Calculated properties

We ran rev-vdW-DF2 on CH3CH2CH2C* dissociating to CH3CH2CHC* + H* on Al/Cu-terminated θ-CuAl2(101) (remark: not checked against measurements) and found that its reaction energy relative to isolated adsorbed species, without coadsorbate interactions is 0.00 eV. We ran RPBE//rev-vdW-DF2 on dissociation of adsorbed Rh(cyclo[C(CHCH3)CHCHCHCH]) into Rh* and cyclo[C(CHCH3)CHCHCHCH]* on Rh(100) (remark: this method puts whole depositions too far uphill; an adsorbate's ring lies on the surface, and has nearly left its metal) and found that its reaction energy relative to isolated adsorbed species, without coadsorbate interactions is -0.12 eV.